DFT results

Ba₃Bi₂O₇ (space group No. 139) by DFT (r2SCAN) => total magnetic moment per atom 0.00 μ_B/atom
GeSiTi (space group No. 63) by r2SCAN+rVV10 => total magnetic moment per atom 0.00 μ_B/atom
AuLiS₂ (space group No. 12) by HSE06+D3 => total magnetic moment per atom 0.00 μ_B/atom
Ni₂PbSc₂ (space group No. 127) by DFT (r2SCAN) => total magnetic moment per atom 0.00 μ_B/atom
CuLuSe₂ (space group No. 10) by r2SCAN+D4 => total magnetic moment per atom 0.00 μ_B/atom
CeB12 (space group Fm-3m) by DFT (r2SCAN) => total magnetic moment per atom 0.00 μ_B/atom
rock salt yttrium mononitride (space group No. 225) by DFT (r2SCAN) => total magnetic moment per atom 0.00 μ_B/atom
Hf3N2 (space group P-3m1) by r2SCAN+rVV10 => total magnetic moment per atom 0.00 μ_B/atom
EuH₆MgSr (space group No. 156) by r2SCAN+rVV10 => total magnetic moment per atom 0.78 μ_B/atom
K2CuAuCl6 (space group I4/m) by HSEsol => total magnetic moment per atom 0.00 μ_B/atom
AgPtF6 (space group P-1) by hybrid DFT (HSE06) => total magnetic moment per atom 0.00 μ_B/atom
bismuth oxysulphide (space group No. 64) by r2SCAN+D4 => total magnetic moment per atom 0.00 μ_B/atom
Cl₂O₄PaU (space group No. 2) by r2SCAN+rVV10 => total magnetic moment per atom 0.00 μ_B/atom
Ac₃Li₂NaP₄ (space group No. 166) by r2SCAN+rVV10 => total magnetic moment per atom 0.00 μ_B/atom
LaNaSr₂Te₄ (space group No. 6) by DFT (r2SCAN) => total magnetic moment per atom 0.00 μ_B/atom
monoclinic cadmium(II) hydroxide by r2SCAN+D3 => total magnetic moment per atom 0.00 μ_B/atom
CoMnPt (space group No. 129) by DFT (r2SCAN) (remark: the magnetic order is undecided) => total magnetic moment per atom 0.00 μ_B/atom
HgMgTe₂ (space group No. 115) by hybrid DFT (HSE06) => total magnetic moment per atom 0.00 μ_B/atom
CuI₆KTi (space group No. 146) by r2SCAN+rVV10 => total magnetic moment per atom 0.00 μ_B/atom
AsCa₃La₂Sb₃ (space group No. 193) by DFT (r2SCAN) => total magnetic moment per atom 0.00 μ_B/atom
rhombohedral RbGeBr3 (space group R3m) by DFT (r2SCAN) => total magnetic moment per atom 0.00 μ_B/atom
NaAlSi (space group Pnma) by LAK => total magnetic moment per atom 0.00 μ_B/atom
KMn₂N₂ (space group No. 139) by DFT (r2SCAN) => total magnetic moment per atom 0.00 μ_B/atom
CsKNi2F6 (space group P4/mmm) by r2SCAN+U => total magnetic moment per atom 0.00 μ_B/atom